Crystal	Symmetry	System	Theory	Remark	Result
orthorhombic CoHfSi3	Cmmm	-	DFT (r2SCAN)	-	volume 14.6 Å³ per atom
tetragonal GaMn2W (110) surface	P4/mmm	8.4 Å film	DFT (r2SCAN)	doubtful	work function 4.74 eV
Mg3Zn4O7	Imm2	neutral Zn vacancy (site 2 of 2), 28-atom cell	r2SCAN+D3(BJ)-ATM	-	net spin moment of the cell 2 μB; largest spin moment on one atom 0.413 μB
Hf4Se3STe4	Cm	-	rev-vdW-DF2	-	volume 27.2 Å³ per atom
orthorhombic PbBa2F6 (001) surface	Immm	19.2 Å film	MACE-MPA-0 (machine-learned potential)	-	surface energy 0.53 J/m²
trigonal ScRbGeBr6 (11-20) surface	P312	14.0 Å film	hybrid DFT (HSE06)	-	electron affinity 3.18 eV
monoclinic In2Cu3Pd4	C2/m	-	BEEF-vdW	-	density of states within about 0.4 eV of the Fermi level 0.357 states/eV per atom
trigonal NbZrCAs	P-3m1	-	DFT (PBEsol)	-	energy of formation -0.94 eV per atom
tetragonal SnZnTi2	I4/mmm	Ta replacing Ti (TaTi), 1 in 18	TM	-	density of states within about 0.4 eV of the Fermi level 0.754 states/eV per atom
monoclinic IrCs3F6 (010) surface	C2/m	6.4 Å film	SevenNet-l3i5 (machine-learned potential)	-	surface energy 0.20 J/m²
tetragonal Hf3Si2	P4/mbm	Co replacing Si (CoSi), 1 in 12	r2SCAN+rVV10	-	substitution energy 2.16 eV
triclinic Sn5Cd4GeO16	P-1	neutral O vacancy (VO) (site 2 of 8), 52-atom cell	hybrid DFT (HSE06)	-	mean outward shift of the defect site's first shell of neighbours -0.124 Å; largest shift of a host atom 0.164 Å
tetragonal Pt8Sb (100) surface	I4/mmm	8.4 Å film	SCAN+rVV10	doubtful: it includes the strain energy of another functional's geometry	surface energy 2.08 J/m²
cubic IrMn3	Pm-3m	neutral Mn-on-Ir antisite defect (MnIr), 32-atom cell, Mn-rich	DFT (PBEsol)	-	defect formation energy 0.15 eV
orthorhombic CdSr2O3	Immm	-	MACE-MPA-0 (machine-learned potential)	-	lowest optical phonon at the zone centre (negative if imaginary) 88.32 cm⁻¹
orthorhombic NbTaHf2Ge2 (001) surface	Immm	14.7 Å film	hybrid DFT (HSE06)	-	work function 3.13 eV
triclinic Ge5Si3C6	P1	neutral Ge self-interstitial (Ge_i), 28-atom cell	hybrid DFT (HSE06)	-	density of states within about 0.4 eV of the Fermi level 0.074 states/eV per atom
tetragonal Ba4PBiO (100) surface	I4mm	5.1 Å film	DFT (PBEsol)	-	ionization potential 2.01 eV
MnP-type NiGe (100) surface	-	10.6 Å film	DFT (PBEsol)	-	surface energy 2.04 J/m²
monoclinic TaTi2HfS2Te5Se	Pm	-	HSE06+D3(BJ)	doubtful: it includes the strain energy of another functional's geometry	energy of mixing from Hf3TaS2Te5Se and Ti3TaS2Te5Se in the Pm structure -8.571 meV/atom
HfPt2S2Se4	C2/m	sheet, 2 layers	MS-PBEl	-	electron affinity 4.38 eV
rhombohedral La8P3NS3	R-3m	As replacing P (AsP), 1 in 6	hybrid DFT (HSE06)	-	density of states within about 0.4 eV of the Fermi level 0.529 states/eV per atom
trigonal WNbSi3C5	P3m1	-	HSE12	-	density of states within about 0.4 eV of the Fermi level 0.196 states/eV per atom
monoclinic KO3I (010) surface	P2_1/m	9.6 Å film	SCAN	-	ionization potential 6.71 eV